DFT results

Calculations on Co on Si's site in diamond cubic Si (Fd-3m) (neutral, 1 unpaired electron) with r2SCAN + T-matrix and Boltzmann transport (remark: this method missed its lab check; leaves out scattering by the defect's spin or reorientation; rough, as it's largely extrapolated to long waves; rough, as its electronic state depends on the k-points) yield a lattice part of the thermal conductivity at room temperature with 1 × 10²¹ defects per cm³ of 10.7 W m-1 K-1.
With PBEsol (partly with r2SCAN force constants) + T-matrix and Boltzmann transport, we obtain for C-site Pt (Pt_C) in 3C-SiC (charge +2, no free-carrier scattering) (remark: the same calculation in r2SCAN missed its lab check on dopants that give free carriers; the defect's scattering is probably a little low; rough, as it's largely extrapolated to long waves; from a small supercell, whose images affect the defect strongly) a lattice part of the thermal conductivity at room temperature with 1 × 10²¹ defects per cm³ of 37.4 W m-1 K-1.
With HSE06 (partly with r2SCAN force constants) + T-matrix and Boltzmann transport, we obtain for Zn-site Ca (Ca_Zn) in rhombohedral ZnInGaO4 (R3m) (ordered model, neutral, 1e20 defects/cm³, averaged over directions) (remark: the same calculation in r2SCAN missed its lab check; the real, disordered material conducts heat much less well) a kL (T = 300 K, boundary scattering length 20 nm) of 5.54 W m-1 K-1, a kL (T = 300 K, boundary scattering length 100 nm) of 9.77 W m-1 K-1 and a kL (T = 300 K, boundary scattering length 1000 nm) of 16.4 W m-1 K-1.
Calculations on Ga-site B (B_Ga) in zincblende GaSb (F-43m) (neutral) with PBEsol (partly with r2SCAN force constants) + T-matrix and Boltzmann transport (remark: the same calculation in r2SCAN missed its lab check; the host's gap nearly or wholly closes in this functional) yield a lattice contribution to the thermal conductivity at room temperature with 1 × 10¹⁷ defects per cm³ of 29.9 W m-1 K-1, a lattice thermal conductivity at room temperature for a defect concentration of 1 × 10¹⁸ cm⁻³ of 29.8 W m-1 K-1, a lattice thermal conductivity (LTC) with 1 × 10^19 defects/cm^3 at room temperature of 28.3 W m-1 K-1, a κ_latt(300 K) at a defect concentration of 1×10²⁰ cm⁻³ of 20.9 W m-1 K-1 and a lattice part of the thermal conductivity at room temperature with 1 × 10²¹ defects per cm³ of 9.96 W m-1 K-1.
With r2SCAN + T-matrix and Boltzmann transport, we obtain for Ga-site Zr (Zr_Ga) in α-Ga2O3 (R-3c) (charge +1, no free-carrier scattering, 1e20 defects/cm³) (remark: this method missed its lab check on dopants that give free carriers; the defect's scattering is probably a little low) a κL (⊥ c, 300 K) of 14.9 W m-1 K-1 and a κL ∥ c at room temperature of 15.4 W m-1 K-1.
With r2SCAN + T-matrix and Boltzmann transport, we obtain for Si-site P (P_Si) in zincblende GeSi (ordered model, charge +1, no free-carrier scattering) (remark: this method missed its lab check on dopants that give free carriers; the real, disordered material conducts heat much less well) a lattice contribution to the thermal conductivity at room temperature with 1 × 10¹⁷ defects per cm³ of 128 W m-1 K-1, a lattice thermal conductivity at room temperature for a defect concentration of 1 × 10¹⁸ cm⁻³ of 128 W m-1 K-1, a lattice thermal conductivity (LTC) with 1 × 10^19 defects/cm^3 at room temperature of 126 W m-1 K-1, a κ_latt(300 K) at a defect concentration of 1×10²⁰ cm⁻³ of 116 W m-1 K-1 and a lattice part of the thermal conductivity at room temperature with 1 × 10²¹ defects per cm³ of 76.6 W m-1 K-1.
With HSE06 (partly with r2SCAN force constants) + T-matrix and Boltzmann transport, we obtain for P-site H (H_P) in zincblende GaP (charge +2, H relaxed off the site, no free-carrier scattering) (remark: the same calculation in r2SCAN missed its lab check on dopants that give free carriers; the defect's scattering is probably a little low; rough, as it's largely extrapolated to long waves; rough, as an atom is too loosely held to be harmonic) a lattice part of the thermal conductivity at room temperature with 1 × 10²¹ defects per cm³ of 8.76 W m-1 K-1.
With HSE06 (partly with r2SCAN force constants) + T-matrix and Boltzmann transport, we obtain for Mg-site Hf (Hf_Mg) in rocksalt MgO (charge +2, no free-carrier scattering, 1e20 defects/cm³) (remark: the same calculation in r2SCAN missed its lab check on dopants that give free carriers; the defect's scattering is probably a little low) a kL (T = 300 K, boundary scattering length 20 nm) of 15.6 W m-1 K-1, a kL (T = 300 K, boundary scattering length 100 nm) of 23.0 W m-1 K-1 and a kL (T = 300 K, boundary scattering length 1000 nm) of 29.2 W m-1 K-1.
Calculations on N-site P (P_N) in wurtzite AlN (neutral, 1e20 defects/cm³, averaged over directions) with r2SCAN + T-matrix and Boltzmann transport (remark: this method missed its lab check) yield a lattice thermal conductivity at room temperature with defect scattering from the mass difference only of 292 W m-1 K-1 and a lattice thermal conductivity at room temperature with defect scattering from force-constant changes only of 213 W m-1 K-1.
Calculations on Al-site Zn (Zn_Al) in B3 AlAs (charge -1, no free-carrier scattering, 1e20 defects/cm³) with HSE06 (partly with r2SCAN force constants) + T-matrix and Boltzmann transport (remark: the same calculation in r2SCAN missed its lab check on dopants that give free carriers; the defect's scattering is probably a little low) yield a kL (T = 300 K, boundary scattering length 20 nm) of 7.60 W m-1 K-1, a kL (T = 300 K, boundary scattering length 100 nm) of 17.0 W m-1 K-1 and a kL (T = 300 K, boundary scattering length 1000 nm) of 32.8 W m-1 K-1.
With r2SCAN + T-matrix and Boltzmann transport, we obtain for H on N's site in BN (F-43m) (charge -2, H relaxed off the site, like an interstitial beside a vacancy, no free-carrier scattering, 1e20 defects/cm³) (remark: this method missed its lab check on dopants that give free carriers; the defect's scattering is probably a little low) a lattice thermal conductivity at room temperature with defect scattering from force-constant changes only of 322 W m-1 K-1.
With PBEsol (partly with r2SCAN force constants) + T-matrix and Boltzmann transport, we obtain for substitutional Al (Al_Ge) in Ge-I (charge -1, no free-carrier scattering, 1e20 defects/cm³) (remark: the same calculation in r2SCAN missed its lab check on dopants that give free carriers; the host's gap nearly or wholly closes in this functional) a lattice thermal conductivity at room temperature with defect scattering from the mass difference only of 45.8 W m-1 K-1 and a lattice thermal conductivity at room temperature with defect scattering from force-constant changes only of 44.1 W m-1 K-1.
Calculations on a vacancy on N's site in w-InN (charge +3, no free-carrier scattering, averaged over directions) with PBEsol (partly with r2SCAN force constants) + T-matrix and Boltzmann transport (remark: the same calculation in r2SCAN missed its lab check on dopants that give free carriers; the defect's scattering is probably a little low; the host's gap nearly or wholly closes in this functional; a lower structure may have been missed; this charge state may not be the stable one) yield a lattice contribution to the thermal conductivity at room temperature with 1 × 10¹⁷ defects per cm³ of 111 W m-1 K-1, a lattice thermal conductivity at room temperature for a defect concentration of 1 × 10¹⁸ cm⁻³ of 107 W m-1 K-1, a lattice thermal conductivity (LTC) with 1 × 10^19 defects/cm^3 at room temperature of 83.4 W m-1 K-1, a κ_latt(300 K) at a defect concentration of 1×10²⁰ cm⁻³ of 38.0 W m-1 K-1 and a lattice part of the thermal conductivity at room temperature with 1 × 10²¹ defects per cm³ of 11.4 W m-1 K-1.
With HSE06 (partly with r2SCAN force constants) + T-matrix and Boltzmann transport, we obtain for N at an interstitial site (N_i) in alpha-Al2O3 (charge -3, no free-carrier scattering, 1e20 defects/cm³) (remark: the same calculation in r2SCAN missed its lab check on dopants that give free carriers; the defect's scattering is probably a little low) a κL (⊥ c, 300 K) of 26.8 W m-1 K-1 and a κL ∥ c at room temperature of 27.1 W m-1 K-1.
Calculations on Co on B's site in cubic BAs (F-43m) (charge -1, 3 unpaired electrons, no free-carrier scattering) with PBEsol (partly with r2SCAN force constants) + T-matrix and Boltzmann transport (remark: the same calculation in r2SCAN missed its lab check on dopants that give free carriers; leaves out scattering by the defect's spin or reorientation; from a small supercell, whose images affect the defect strongly) yield a lattice contribution to the thermal conductivity at room temperature with 1 × 10¹⁷ defects per cm³ of 1230 W m-1 K-1, a lattice thermal conductivity at room temperature for a defect concentration of 1 × 10¹⁸ cm⁻³ of 1070 W m-1 K-1, a lattice thermal conductivity (LTC) with 1 × 10^19 defects/cm^3 at room temperature of 535 W m-1 K-1, a κ_latt(300 K) at a defect concentration of 1×10²⁰ cm⁻³ of 162 W m-1 K-1 and a lattice part of the thermal conductivity at room temperature with 1 × 10²¹ defects per cm³ of 56.0 W m-1 K-1.
Calculations on Ga-site Bi (Bi_Ga) in α-GaN (neutral, 1e20 defects/cm³, averaged over directions) with HSE06 (partly with r2SCAN force constants) + T-matrix and Boltzmann transport (remark: the same calculation in r2SCAN missed its lab check) yield a kL (T = 300 K, boundary scattering length 20 nm) of 16.2 W m-1 K-1, a kL (T = 300 K, boundary scattering length 100 nm) of 33.2 W m-1 K-1 and a kL (T = 300 K, boundary scattering length 1000 nm) of 51.0 W m-1 K-1.